Calculated properties

When the (10-10) surface plane of RuMgAs (P-62m) (11.6 Å film) is calculated with r2SCAN, the electronic density of states near the Fermi level (within about 0.2 eV) is 0.572 states/eV per atom.
We ran r2SCAN on the (11-20) surface plane of InCdSbSe (R3m) (11.2 Å film) and found that its VBM depth below vacuum is 5.20 eV.
When In₃Pt₂RhLa₃ (P31m) is calculated with r2SCAN, the a is 7.782 Å and the c lattice constant is 4.087 Å.
We ran MS-B86bl on Na₂RaSiS₄ (I-42m) and found that its photon energy at which the absorption coefficient reaches 10 μm⁻¹ is 4.549 eV, its reflectivity at 589 nm is 12.77 %, its n(589 nm) is 2.112, its k at 589 nm is 0.000, its n(193 nm) is 2.310 and its k at 193 nm is 1.315.
When In substituting for Cd in Cs3CdCl5 (I4/mcm) (1 in 4) is calculated with r2SCAN, the a is 9.206 Å, the c lattice constant is 15.50 Å, the avg. dopant–NN distance (4 neighbors) is 2.587 Å and the ΔV_atom/V_atom is 0.893 %.
When NbGe2 (P6422) is calculated with AM05, the electronic density of states near the Fermi level (within about 0.4 eV) is 0.354 states/eV per atom.
When a neutral Mg vacancy in Mg6SiO8 (Fm-3m) (60-atom cell) is calculated with HLE16, the cell spin magnetic moment is 2 μB and the maximum site-projected spin moment is 0.261 μB.
When the (101) surface plane of Cr₃B₂ (P4/mbm) (6.3 Å film) is calculated with r2SCAN (remark: doubtful), the magnetic moment is 0.17 μ_B/atom.
When neutral antisite La on the Ca sublattice in Fe₂LaCaO₆ (R32) (40-atom cell) is calculated with HSEsol, the cell spin magnetic moment is 37 μB and the maximum site-projected spin moment is 3.946 μB.
We ran HSE06 on the (10-10) surface plane of ZnCuY (P-62m) (6.1 Å film) and found that its WF is 2.92 eV.
We ran MACE-MPA-0 (machine-learned potential) on the (10-10) surface of TiMnGaC (P63mc) (7.7 Å film) and found that its surface energy γ is 2.20 J/m^2.
We ran r2SCAN on neutral antisite Pd on the Mn sublattice in Pd₃MnMg₂ (P-3m1) (36-atom cell) (remark: not the ground state) and found that its electronic density of states near the Fermi level (within about 0.4 eV) is 0.382 states/eV per atom, its spin polarisation in the vicinity of the Fermi level is -14.00 %, its cell spin magnetic moment is 23.23 μB and its maximum site-projected spin moment is 4.158 μB.
When a neutral missing Ti atom (site 2 of 3) in In₂Ti₅ (C2/m) (28-atom cell) is calculated with r2SCAN, the avg. 1NN radial relaxation around the defect (+ outward, − inward) is -0.005 Å and the largest displacement of a host atom is 0.133 Å.
We ran r2SCAN on ZnNiCoTi (I-4m2) and found that its a is 3.888 Å and its c lattice constant is 6.377 Å.
We ran PET-MAD-S 1.6 (machine-learned potential) on Sr₂Cs₂STe₂ (C2/m) and found that its cell volume per atom is 46.3 Å3/atom.
When a neutral F self-interstitial in Hg₃S₂F₂ (I2₁3) (28-atom cell, from the pure elements) is calculated with r2SCAN, the formation energy is -0.21 eV.
When Y3Rh2NiIn3 (P-62m) is calculated with PET-OMat-S (machine-learned potential), the cell volume per atom is 21.0 Å3/atom.
We ran vdW-DF3-opt1 on Pd₂RhV₂ (I4/mmm) and found that its cell volume per atom is 13.8 Å3/atom.
When the (110) surface of LaZnAl (Pnma) (7.9 Å film) is calculated with HISS (remark: doubtful: it includes the strain energy of another functional's geometry), the surface energy γ is 1.38 J/m^2.
When Tl replacing K in AlKRbF₅ (Pmmm) (1 in 4) is calculated with HSE06, the computed largest eigenvalue gap in the neighborhood of the Fermi level is 6.710 eV and the computed gap between the highest occupied and lowest unoccupied levels is 6.710 eV.
When Cu replacing Ni (next to 4 Fe, 5 Ni and 3 Pt) in Ni₄Pt₃Co₂Fe₃ (Pm) (1 in 8) is calculated with r2SCAN, the ΔE_sub is 0.30 eV.
We ran SevenNet-l3i5 (machine-learned potential) on the neutral C interstitial in Bi₃Pd₄ (I4/mmm) (35-atom cell, Pd-rich) and found that its formation energy is 3.36 eV.
We ran r2SCAN on Sc2NbPt9 (P4/mmm) and found that its electronic density of states near the Fermi level (within about 0.4 eV) is 0.382 states/eV per atom.
When Zn₂AgMgSe₄ (I-42m) is calculated with r2SCAN-L, the electronic density of states near the Fermi level (within about 0.4 eV) is 0.528 states/eV per atom.